Simulation summary

1. In₆PSb₅ (space group C2/m, No. 12): MACE-MPA-0 (machine-learned potential) polycrystalline shear modulus in the Voigt-Reuss-Hill approximation 18.63 GPa, Hill-averaged Young's modulus 49.32 GPa, ν_VRH 0.324, polycrystalline P-wave velocity 3.264 km/s, polycrystalline shear wave velocity 1.665 km/s, Debye temperature from elastic wave velocities 184.3 K
2. CdHg₄S₂Se₃ (space group I4̄m2, No. 119): PET-OMat-S (machine-learned potential) polycrystalline shear modulus in the Voigt-Reuss-Hill approximation 15.20 GPa, Hill-averaged Young's modulus 40.91 GPa, elastic tensor component C11 70.65 GPa, elastic tensor component C12 23.56 GPa, elastic tensor component C13 38.95 GPa, elastic tensor component C33 54.70 GPa
3. Ag₃TeSe₃F (space group R3m, No. 160): SevenNet-0 (machine-learned potential) polycrystalline shear modulus in the Voigt-Reuss-Hill approximation 4.10 GPa, Hill-averaged Young's modulus 11.77 GPa, elastic tensor component C11 42.66 GPa, elastic tensor component C12 32.48 GPa, elastic tensor component C13 23.79 GPa, elastic tensor component C33 35.48 GPa
4. Co2PtNiCu4 (space group P3m1): MACE-MPA-0 (machine-learned potential) polycrystalline shear modulus in the Voigt-Reuss-Hill approximation 60.79 GPa, Hill-averaged Young's modulus 162.0 GPa, elastic tensor component C11 282.3 GPa, elastic tensor component C12 156.4 GPa, elastic tensor component C13 81.88 GPa, elastic tensor component C33 261.1 GPa
5. ScSbSe₃ (space group Cm, No. 8): r2SCAN+D3(BJ) polycrystalline shear modulus in the Voigt-Reuss-Hill approximation 23.42 GPa, Hill-averaged Young's modulus 58.28 GPa, ν_VRH 0.244
6. WPt₄Cu₃ (space group I4/mmm, No. 139): PET-OMat-S (machine-learned potential) polycrystalline shear modulus in the Voigt-Reuss-Hill approximation 75.10 GPa, Hill-averaged Young's modulus 200.5 GPa, elastic tensor component C11 276.9 GPa, elastic tensor component C12 178.1 GPa, elastic tensor component C13 163.0 GPa, elastic tensor component C33 263.4 GPa
7. CdHg₂Se₂Te (space group Cmc2₁, No. 36): MACE-MPA-0 (machine-learned potential) polycrystalline shear modulus in the Voigt-Reuss-Hill approximation 12.71 GPa, Hill-averaged Young's modulus 34.18 GPa, ν_VRH 0.345, polycrystalline P-wave velocity 2.819 km/s, polycrystalline shear wave velocity 1.373 km/s, Debye temperature from elastic wave velocities 143.5 K
8. Ga₂Al₃As₃Sb₂ (space group I4̄m2, No. 119): PET-MAD-S 1.6 (machine-learned potential) polycrystalline shear modulus in the Voigt-Reuss-Hill approximation 35.00 GPa, Hill-averaged Young's modulus 87.71 GPa, elastic tensor component C11 111.5 GPa, elastic tensor component C12 23.07 GPa, elastic tensor component C13 42.85 GPa, elastic tensor component C33 92.42 GPa
9. Y₂SnN (space group P6₃/mmc, No. 194): PET-OMat-S (machine-learned potential) polycrystalline shear modulus in the Voigt-Reuss-Hill approximation 58.47 GPa, Hill-averaged Young's modulus 144.3 GPa, elastic tensor component C11 170.0 GPa, elastic tensor component C12 45.17 GPa, elastic tensor component C13 53.03 GPa, elastic tensor component C33 170.2 GPa
10. Be3ZnTe4 (space group P-43m): PET-MAD-S 1.6 (machine-learned potential) polycrystalline shear modulus in the Voigt-Reuss-Hill approximation 34.31 GPa, Hill-averaged Young's modulus 84.65 GPa, elastic tensor component C11 84.32 GPa, elastic tensor component C12 37.33 GPa, elastic tensor component C44 44.22 GPa, ν_VRH 0.234
11. Mn₂Co₄Au₂N (space group I4/mmm, No. 139): SevenNet-l3i5 (machine-learned potential) polycrystalline shear modulus in the Voigt-Reuss-Hill approximation 31.99 GPa, Hill-averaged Young's modulus 89.07 GPa, elastic tensor component C11 205.3 GPa, elastic tensor component C12 87.78 GPa, elastic tensor component C13 121.2 GPa, elastic tensor component C33 170.3 GPa
12. BaSr₃Mg₂Si₄O₁₄ (space group Cm, No. 8): rigid-ion Morse (force field) polycrystalline shear modulus in the Voigt-Reuss-Hill approximation 34.13 GPa, Hill-averaged Young's modulus 88.32 GPa, frequency of the highest optical mode at Γ in the computed cell 960.1 1/cm, alloy formation enthalpy from the P4̄21m parent compounds Ba₂MgSi₂O₇ and Sr₂MgSi₂O₇ -1.123 meV atom⁻¹, ν_VRH 0.294, polycrystalline P-wave velocity 5.646 km/s
13. TiVFeCo (space group F-43m): SevenNet-0 (machine-learned potential) polycrystalline shear modulus in the Voigt-Reuss-Hill approximation 29.45 GPa, Hill-averaged Young's modulus 83.60 GPa, elastic tensor component C11 203.8 GPa, elastic tensor component C12 156.7 GPa, elastic tensor component C44 34.20 GPa, ν_VRH 0.419
14. Ca₃SnSe₄ (space group Pm3̄m, No. 221): vdW-DF3-opt2 polycrystalline shear modulus in the Voigt-Reuss-Hill approximation 32.29 GPa, Hill-averaged Young's modulus 80.53 GPa, frequency of the highest optical mode at Γ in the computed cell 189.4 1/cm, ν_VRH 0.247, polycrystalline P-wave velocity 4.649 km/s, polycrystalline shear wave velocity 2.695 km/s
15. BeSiP₂ (space group I4̄2d, No. 122): HSE06 polycrystalline shear modulus in the Voigt-Reuss-Hill approximation 76.88 GPa, Hill-averaged Young's modulus 184.1 GPa, elastic tensor component C11 177.8 GPa, elastic tensor component C12 60.96 GPa, elastic tensor component C13 63.35 GPa, elastic tensor component C33 182.5 GPa
16. BaCa₂Au₂ (space group Cmc2₁, No. 36): GGA-PBEsol polycrystalline shear modulus in the Voigt-Reuss-Hill approximation 10.87 GPa, Hill-averaged Young's modulus 29.62 GPa, ν_VRH 0.363, polycrystalline P-wave velocity 2.740 km/s, polycrystalline shear wave velocity 1.272 km/s, Debye temperature from elastic wave velocities 136.9 K
17. PdNiCu₄ (space group P4/mmm, No. 123): PET-OMat-S (machine-learned potential) polycrystalline shear modulus in the Voigt-Reuss-Hill approximation 49.83 GPa, Hill-averaged Young's modulus 135.3 GPa, elastic tensor component C11 225.9 GPa, elastic tensor component C12 99.75 GPa, elastic tensor component C13 150.8 GPa, elastic tensor component C33 172.1 GPa
18. Ru₆CuRhAl₁₆ (space group C2/m, No. 12): MACE-MPA-0 (machine-learned potential) polycrystalline shear modulus in the Voigt-Reuss-Hill approximation 75.51 GPa, Hill-averaged Young's modulus 195.3 GPa, frequency of the highest optical mode at Γ in the computed cell 416.1 1/cm, alloy formation enthalpy from the Immm parent compounds Ru₃CuAl₈ and Ru₃RhAl₈ 0.144 meV atom⁻¹, ν_VRH 0.293, polycrystalline P-wave velocity 6.550 km/s
19. Zr₄Ru₃Rh (space group Amm2, No. 38): PET-OMAD-S (machine-learned potential) (remark: doubtful: the cell is unstable against strain in DFT) polycrystalline shear modulus in the Voigt-Reuss-Hill approximation 39.46 GPa, Hill-averaged Young's modulus 110.1 GPa, ν_VRH 0.394, polycrystalline P-wave velocity 4.937 km/s, polycrystalline shear wave velocity 2.062 km/s, Debye temperature from elastic wave velocities 268.8 K
20. Nb2Co7 (space group C2/m): PET-OMat-S (machine-learned potential) (remark: doubtful) polycrystalline shear modulus in the Voigt-Reuss-Hill approximation 66.90 GPa, Hill-averaged Young's modulus 179.3 GPa, ν_VRH 0.340, polycrystalline P-wave velocity 5.503 km/s, polycrystalline shear wave velocity 2.709 km/s, Debye temperature from elastic wave velocities 394.4 K
21. Sn4Si3Ge5 (space group Cm): GFN1-xTB (tight binding) polycrystalline shear modulus in the Voigt-Reuss-Hill approximation 26.61 GPa, Hill-averaged Young's modulus 70.73 GPa, ν_VRH 0.329, calculated Vickers hardness (empirical relation) 4.018 GPa
22. HfTa₄CN₃ (space group Cm, No. 8): PET-OMAD-S (machine-learned potential) polycrystalline shear modulus in the Voigt-Reuss-Hill approximation 134.1 GPa, Hill-averaged Young's modulus 347.2 GPa, frequency of the highest optical mode at Γ in the computed cell 685.8 1/cm, alloy formation enthalpy from the I4/m parent compounds HfTa₄N₄ and HfTa₄C₄ 11.66 meV atom⁻¹, ν_VRH 0.294, polycrystalline P-wave velocity 5.518 km/s
23. Cu₂B₂S₂TeSe (space group C2, No. 5): PET-OMat-S (machine-learned potential) polycrystalline shear modulus in the Voigt-Reuss-Hill approximation 44.86 GPa, Hill-averaged Young's modulus 115.3 GPa, frequency of the highest optical mode at Γ in the computed cell 607.2 1/cm, alloy formation enthalpy from the I212121 parent compounds CuBSSe and CuBSTe 7.798 meV atom⁻¹, ν_VRH 0.286, polycrystalline P-wave velocity 5.352 km/s
24. Au6Cu7 (space group R-3m): MACE-MPA-0 (machine-learned potential) polycrystalline shear modulus in the Voigt-Reuss-Hill approximation 26.04 GPa, Hill-averaged Young's modulus 72.97 GPa, elastic tensor component C11 153.8 GPa, elastic tensor component C12 103.4 GPa, elastic tensor component C13 92.80 GPa, elastic tensor component C33 229.9 GPa